Calculations on the reaction Ni(CO)4 → Ni(CO)3* + CO (neutral ligand's displacement) on hydroxylated (101) surface of α-cristobalite SiO2, 4.9 OH nm⁻², all single silanols (slab model with a 1.63 nm² lateral cell) with r2SCAN+rVV10 yield a zero-point correction to the activation barrier (from the adsorbed state) of -0.06 eV, a zero-point correction to the transition-state energy (relative to the separated reactants) of -0.04 eV, a zero-point correction to the adsorption energy before reaction of 0.02 eV and a zero-point correction to the reaction energy (from the separated reactants to the separated products) of -0.05 eV.